Computed values

At the ωB97M-V//PBE0-D3(BJ) level, the gas-phase reaction Hf(NMe2)(OH)3 → Hf(OH)3 + NMe2 (remark: not checked against measurements) shows a bond dissociation enthalpy at 298 K of 375.3 kJ/mol, a ΔG (298 K, 1 bar) of 325 kJ/mol, a ΔG (500 K, 1 bar) of 291 kJ/mol and a ΔG (700 K, 1 bar) of 257 kJ/mol.
According to r2SCAN-D4//PBE0-D3(BJ), the gas-phase reaction Hf(NHEt)(NMe2)3 → Hf(NMe2)3 + NHEt (remark: not checked against measurements) has a bond dissociation enthalpy at 298 K of 387.8 kJ/mol.
According to r2SCAN-D4//PBE0-D3(BJ), the gas-phase reaction SeHPh → SeH + Ph (remark: not checked against measurements) has a bond dissociation enthalpy at 298 K of 296.1 kJ/mol.
According to ωB97M-V//PBE0-D3(BJ), the gas-phase reaction ZnMe2(CO) → ZnMe2 + CO (remark: not checked against measurements; a ligand is only loosely held) has a bond dissociation enthalpy at 298 K of 2.8 kJ/mol, a ΔG (298 K, 1 bar) of -24 kJ/mol, a ΔG (500 K, 1 bar) of -46 kJ/mol and a ΔG (700 K, 1 bar) of -69 kJ/mol.
According to PBE0-D3(BJ), the gas-phase reaction Zn(OtBu)2 → Zn(OtBu) + OtBu (remark: not checked against measurements) has a bond dissociation enthalpy at 298 K of 340.2 kJ/mol and a reaction entropy at a temperature of 298 K and a pressure of 1 bar of 184 J/(mol K).
At the ωB97M-V//PBE0-D3(BJ) level, the gas-phase reaction GaCl2(dmp) → GaCl2 + dmp (dmp: 3-dimethylaminopropyl) (remark: not checked against measurements) shows a bond dissociation enthalpy at 298 K of 408.5 kJ/mol, a ΔG (298 K, 1 bar) of 343 kJ/mol, a ΔG (500 K, 1 bar) of 297 kJ/mol and a ΔG (700 K, 1 bar) of 253 kJ/mol.
According to ωB97M-V//PBE0-D3(BJ), the gas-phase reaction AlBr3(OMe2) → AlBr3 + Me2O (remark: this method missed its lab check) has a bond dissociation enthalpy at 298 K of 131.5 kJ/mol, a ΔG (298 K, 1 bar) of 85 kJ/mol, a ΔG (500 K, 1 bar) of 52 kJ/mol and a ΔG (700 K, 1 bar) of 20 kJ/mol.
At the PBE0-D3(BJ) level, the gas-phase reaction Cu(acnac)2 → Cu(acnac) + acnac (acnac: 4-methylamino-3-penten-2-onato) (remark: not checked against measurements) shows a bond dissociation enthalpy at 298 K of 284.1 kJ/mol and a reaction entropy at a temperature of 298 K and a pressure of 1 bar of 214 J/(mol K).
According to PBE0-D3(BJ), the gas-phase reaction ZrCl3(NEt2) → ZrCl3 + NEt2 (remark: not checked against measurements) has a bond dissociation enthalpy at 298 K of 365.8 kJ/mol and a reaction entropy at a temperature of 298 K and a pressure of 1 bar of 180 J/(mol K).
According to r2SCAN-D4//PBE0-D3(BJ), the gas-phase reaction NbF5(NHMe2) → NbF5 + HNMe2 (remark: not checked against measurements) has a bond dissociation enthalpy at 298 K of 129.6 kJ/mol.
At the PBE0-D3(BJ) level, the gas-phase reaction Cu(acac)(vtms) → Cu(acac) + SiMe3(vinyl) (acac: acetylacetonato, vtms: vinyltrimethylsilane) (remark: this method missed its lab check) shows a bond dissociation enthalpy at 298 K of 175.5 kJ/mol and a reaction entropy at a temperature of 298 K and a pressure of 1 bar of 184 J/(mol K).
According to ωB97M-V//PBE0-D3(BJ), the gas-phase reaction As(iPr)Cl2 → AsCl2 + iPr has a bond dissociation enthalpy at 298 K of 244.6 kJ/mol, a ΔG (298 K, 1 bar) of 188 kJ/mol, a ΔG (500 K, 1 bar) of 149 kJ/mol and a ΔG (700 K, 1 bar) of 110 kJ/mol.
At the ωB97M-V//PBE0-D3(BJ) level, the gas-phase reaction PH2(OEt) → PH2 + OEt (remark: not checked against measurements) shows a bond dissociation enthalpy at 298 K of 332.9 kJ/mol, a ΔG (298 K, 1 bar) of 279 kJ/mol, a ΔG (500 K, 1 bar) of 242 kJ/mol and a ΔG (700 K, 1 bar) of 205 kJ/mol.
According to PBE0-D3(BJ), the gas-phase reaction SiCl3(hmds) → SiCl3 + hmds (hmds: bis(trimethylsilyl)amido) (remark: not checked against measurements) has a bond dissociation enthalpy at 298 K of 451.6 kJ/mol and a reaction entropy at a temperature of 298 K and a pressure of 1 bar of 225 J/(mol K).
At the ωB97M-V//PBE0-D3(BJ) level, the gas-phase reaction NbF5(py) → NbF5 + pyridine (py: pyridine) (remark: not checked against measurements) shows a bond dissociation enthalpy at 298 K of 127.2 kJ/mol, a ΔG (298 K, 1 bar) of 78 kJ/mol, a ΔG (500 K, 1 bar) of 44 kJ/mol and a ΔG (700 K, 1 bar) of 10 kJ/mol.
According to r2SCAN-D4//PBE0-D3(BJ), the gas-phase reaction ReO3(NH2) → ReO3 + NH2 (remark: not checked against measurements) has a bond dissociation enthalpy at 298 K of 387.0 kJ/mol.